crystal  theory  remark  log10 k_fwd (s⁻¹) at 200 °C  log10 k_fwd (s⁻¹) at 300 °C  log10 k_fwd (s⁻¹) at 400 °C  log10 k_b (s⁻¹ per site, unit coverages) at 300 °C  log10 of the reactive sticking probability at 300 °C
dissociation of adsorbed IrF6 into adsorbed IrF5 and an adsorbed F atom on Si-terminated IrSi(011) (axes b < a < c)  harmonic transition-state theory on optB88-vdW//rev-vdW-DF2  the same calculation in rev-vdW-DF2 missed its lab check on barriers; it probably has a faster way to split; the saddle is mainly another motion than the bond's breaking  10.9  11.2  11.4  -11.4  0.0